{"formula": "V_Ga near the interface of Al2O3 with the (110) face of In0.5Ga0.5As", "case": "1.0 Å into the In0.5Ga0.5As from interface 1, the upper (110) face of In0.5Ga0.5As against Al2O3, at a site bonded to 3 As + 1 O", "xc": "HISS", "remark": "one site in one model; the defect moves or rebonds away from this site; includes a wider rearrangement of the stack; not converged with the cell's size; the same calculation in HSE06 missed its lab check", "transition level above valence band of In0.5Ga0.5As (+1/-1) [eV]": 0.36}